First-principles data

When YAu3Zn2 (space group P63/mmc) is calculated with r2SCAN, the surface energy for the energetically favored orientation and termination is 0.93 J/m2 and the electron work function for the energetically most favorable surface orientation and termination is 4.21 eV.
When Y2AsS (space group Pnma) is calculated with r2SCAN, the surface energy for the energetically favored orientation and termination is 0.92 J/m2 and the electron work function for the energetically most favorable surface orientation and termination is 3.37 eV.
When chalcopyrite ZnSiSb2 is calculated with r2SCAN+rVV10, the surface energy for the energetically favored orientation and termination is 0.66 J/m2.
We ran r2SCAN+rVV10 on La2Ir2Sn (space group C2/c) and found that its surface energy for the energetically favored orientation and termination is 0.89 J/m2 and its electron work function for the energetically most favorable surface orientation and termination is 2.51 eV.
We ran r2SCAN+rVV10 on ordered Hf0.75Zr0.25C (space group Pm-3m) and found that its surface energy for the energetically favored orientation and termination is 2.05 J/m2 and its electron work function for the energetically most favorable surface orientation and termination is 4.10 eV.
We ran r2SCAN+rVV10 on Pd2CuAl4 (space group R-3m) and found that its surface energy for the energetically favored orientation and termination is 1.42 J/m2 and its electron work function for the energetically most favorable surface orientation and termination is 4.44 eV.
We ran r2SCAN on GdAuGa2 (space group Cmcm) and found that its surface energy for the energetically favored orientation and termination is 0.93 J/m2 and its electron work function for the energetically most favorable surface orientation and termination is 4.43 eV.
We ran r2SCAN on BaRhIn2 (space group Cmcm) and found that its surface energy for the energetically favored orientation and termination is 0.29 J/m2 and its electron work function for the energetically most favorable surface orientation and termination is 2.08 eV.